GGA-PBEsol gives the gallium nitride GaN (space group Fm-3m, #225) (same cell size and shape as ScN) a B<sub>0</sub> of 88 GPa. Measurements on GaN (NaCl type, Fm-3m) find a bulk modulus of 208 GPa (high-pressure phase, equation-of-state fit, high-pressure X-ray diffraction).